DFT results

- LaRu₂SiAs (No. 107), neutral point defect Va(Si), 25-site supercell: r2SCAN+SOC electronic DOS in a window of about ±0.4 eV centered on the Fermi energy 0.561 states/eV per atom
- intermetallic Co₂NiAg (No. 99), (110) slab, t_film = 7.3 Å: GAM electronic DOS in a window of about ±0.2 eV centered on the Fermi energy 1.016 states/eV per atom, degree of spin polarisation around E_F -75.22 %, largest local spin magnetic moment μ_spin 1.905 μB
- PdCu4In (F-43m), Zn substituting for Cu, 1 in 16: DFT (PBEsol) electronic DOS in a window of about ±0.4 eV centered on the Fermi energy 0.356 states/eV per atom
- Zr₂N₂Se (No. 194), point defect P(N), substituted fraction x = 1/16: BLYP (remark: doubtful: it includes the strain energy of another functional's geometry) substitution energy 3.81 eV